Calculated properties

Compound; Symmetry; Theory; Result
GaGeSr; No. 194; r2SCAN; "interband ε2 (0.5 eV) 6.5; interband ε2 (0.75 eV) 21; interband ε2 (1 eV) 13; interband ε2 (1.25 eV) 12; interband ε2 (1.5 eV) 11; interband ε2 (2 eV) 12"
Fe2NiTa; No. 123; r2SCAN; "interband ε2 (3 eV) 26; interband ε2 (5 eV) 11"
BaGe2Ir; No. 63; r2SCAN; "interband ε2 (3 eV) 9.5; interband ε2 (5 eV) 7.3"
Cu2RuY4Zn; No. 166; r2SCAN; "interband ε2 (0.5 eV) 68; interband ε2 (0.75 eV) 45; interband ε2 (1 eV) 20; interband ε2 (1.25 eV) 12; interband ε2 (1.5 eV) 13; interband ε2 (2 eV) 13"
CoMn2Ru; No. 123; r2SCAN; "interband ε2 (0.5 eV) 74; interband ε2 (0.75 eV) 50; interband ε2 (1 eV) 51; interband ε2 (1.25 eV) 45; interband ε2 (1.5 eV) 29; interband ε2 (2 eV) 24"
Co2FeW; No. 123; r2SCAN; "interband ε2 (0.5 eV) 22; interband ε2 (0.75 eV) 28; interband ε2 (1 eV) 37; interband ε2 (1.25 eV) 43; interband ε2 (1.5 eV) 55; interband ε2 (2 eV) 48"
HgLi3Sb4Sr2; No. 115; r2SCAN+rVV10; "interband ε2 (3 eV) 13; interband ε2 (5 eV) 7.0"
InZn4Zr5; No. 123; r2SCAN; "interband ε2 (3 eV) 16; interband ε2 (5 eV) 7.2"